[DFT-r2SCAN] Sn4 Zr5 (#193), point defect O(i): binding energy of a single interstitial O atom = 2.94 eV, relaxation volume Ω_rel of an interstitial oxygen atom = 12.3 Å3, change in total magnetization of the cell upon insertion of one O atom = 0.00 Bohr magnetons
[DFT-r2SCAN] Hf5 In1 Sb3 (#193), point defect O(i): binding energy of a single interstitial O atom = 4.09 eV, relaxation volume Ω_rel of an interstitial oxygen atom = 23.1 Å3, change in total magnetization of the cell upon insertion of one O atom = 0.00 Bohr magnetons